| Formula | Symmetry | Case | Method | Remark | Result |
|---|---|---|---|---|---|
| Fm-3m Pd(111) on C2/m HgCdO2(100) | - | - | r²SCAN+rVV10 with HSE06 band edges | this method failed a lab check: a barrier's change between two metals on one substrate | barrier height ΦBn 0.238 eV; barrier height ΦBp 1.61 eV |
| InGaN (In content 6.25%)/AlGaN (Al content 68.75%) heterojunction (substrate: GaN(0001)) | - | - | HSE06 + spin-orbit coupling | - | CBO (Al0.6875Ga0.3125N relative to In0.0625Ga0.9375N) 0.994 eV; theoretical band gap of In0.0625Ga0.9375N 2.96 eV; theoretical band gap of Al0.6875Ga0.3125N 4.45 eV |
| LaScO3/AgTa0.5Sb0.5O3 heterojunction (substrate: KTa0.75Sb0.25O3(001)) | - | - | a dielectric-dependent hybrid + spin-orbit coupling | this method failed a lab check: barrier for electrons | CBO (AgTa0.5Sb0.5O3 relative to LaScO3) -2.23 eV |
| Lu(10-11) (P6_3/mmc) on a ZrN(100) (Fm-3m) substrate | - | - | r²SCAN+rVV10 | - | work of separation (WoS) 2.77 J m-2; shortest distance across the interface 2.33 Å; contact potential difference 1.34 eV |
| amorphous SiO2–Al3Be interface | - | - | r²SCAN | a learned potential made the glass | metal gate effective work function 3.85 eV; workfunction of the detached gate metal 4.12 eV; work per unit area to separate the interface without relaxation 0.890 J m-2 |
| Cu2HgSiTe4(001) (I-42m)/RbSmO2(0001) (R-3m) stack | - | - | r²SCAN+rVV10 with HSE06 band edges | 4f levels left out | VBO (Cu2HgSiTe4 relative to RbSmO2) -0.210 eV; CBO (Cu2HgSiTe4 relative to RbSmO2) -4.40 eV |
| Mo3Ga(110) (Pm-3n) on a Bi12GeO20(110) (I23) substrate | - | - | r²SCAN+rVV10 | this method failed a lab check: work of separation | work of separation (WoS) 2.54 J m-2 |
| Amm2 BaTiO3(100) on F-43m ZnTe(100) | - | - | r²SCAN+rVV10 | - | shortest distance across the interface 3.24 Å |
| ZnSe(110) contacted by NiGa | - | - | r²SCAN with HSE06 band edges | this method failed a lab check: a barrier's change between two contacts on one III–V crystal; this method failed a lab check: a barrier's change between two nitrides or other such compounds on Si or Ge | barrier height ΦBn 1.18 eV; barrier height ΦBp 1.11 eV |
| TiAl(101) coating on KCl(110) (rock salt structure) | - | - | r²SCAN+rVV10 | - | interface distance d_int 2.22 Å |
| Cr(110) on BaO-ended BaZrO3(001) (cubic perovskite structure) | - | - | r²SCAN+rVV10 | this method failed a lab check: a work of adhesion's change between two substrates | interfacial cleavage energy 1.06 J m-2; work of adhesion Wad (at most 2γ_metal) 1.06 J m-2; wetting angle 131 ° |
| Cu6Sn5(100) (C2/c) on an InP(110) (F-43m) substrate | - | - | r²SCAN+rVV10 | this method failed a lab check: work of separation | work of separation (WoS) 1.28 J m-2 |
| SrHfO3/SrZrO3 on BaSn0.5Ti0.5O3(001) | - | - | a dielectric-dependent hybrid + spin-orbit coupling | this method failed a lab check: barrier for electrons | CBO (SrZrO3 relative to SrHfO3) -0.530 eV |
| Pnma Ca2Si(100) on Pm-3m BaSnO3(100) | - | - | r²SCAN+rVV10 with HSE06 band edges | - | VBO (Ca2Si relative to BaSnO3) 3.57 eV; CBO (Ca2Si relative to BaSnO3) 1.66 eV |
| hexagonal titanium monophosphide | P6_3/mmc, no. 194 | (10-12) surface | r²SCAN | - | workfunction 3.35 eV |
| BaMg2Sb2(10-11) (P-3m1) on a Te2SO7(010) (Pmn2_1) substrate | - | - | r²SCAN+rVV10 | - | work of separation (WoS) 0.295 J m-2; shortest distance across the interface 2.05 Å; interfacial dipole -1.03 eV |